DFT results

DFT (r2SCAN) predicts that ScZrRu₂ in Fm-3m has a mean density of states in a window of roughly ±0.2 eV centred on E_F of 0.400 states/eV per atom, a mean Fermi speed of 7.151 10⁵ m/s, a Drude plasma energy ħω_p averaged over directions of 5.930 eV and a ρ × λ (directional average) of 10.96 10⁻¹⁶ Ω m².
N12 predicts that Li3LuAs2 in C2/m has a volume of 16.2 Å³/atom.
DFT (PBEsol) predicts that Sn5C in I-4m2 has a ρλ along the c-axis of 53.82 10⁻¹⁶ Ω m².
DFT (r2SCAN) gives Pt₈Pd₃Au in C2/m a bulk modulus B_0 of 238 GPa.